Simulation summary

Formula & System & Method & Remark & net Ni deposition per ALD cycle at 100 °C [atoms/nm²] & net Si deposition per ALD cycle at 100 °C [atoms/nm²] & net Ni deposition per ALD cycle at 200 °C [atoms/nm²] & net Si deposition per ALD cycle at 200 °C [atoms/nm²] & net Ni deposition per ALD cycle at 300 °C [atoms/nm²] & net Si deposition per ALD cycle at 300 °C [atoms/nm²] \\
\hline
thermal atomic layer deposition of NiSi from Ni(PF$_{3}$)$_{4}$ followed by Si$_{2}$H$_{6}$ on the mixed Ni/Si-terminated NiSi(111) surface & doses: 10 Pa for 2 s then 100 Pa for 10 s, with 5 s purges & a mean-field microkinetic model on optB88-vdW//rev-vdW-DF2 (worse than guessing on published processes) & this model missed its lab check; no growth of NiSi; that may be false, as this functional puts deposition too far uphill & 0.00 & 0.00 & 0.00 & 0.00 & 0.00 & 0.00 \\